First-principles data

| Formula | Case | Method | Remark | ΔBE(In 3d) relative to the In mean in the defect-free film [eV] |
|---|---|---|---|---|
| InGaZnO$_{4}$ (amorphous, low density, 5.53 g/cm³) | In atom (neighbours O at 2.08, 2.10, 2.19, 2.20, 2.21 and 2.56 Å; nearest metal In at 3.26 Å), non-defective cell, melt-quench realization 5 | HSE06 ΔSCF on r2SCAN geometries | not checked against measurements; a learned potential made the glass | -0.45 |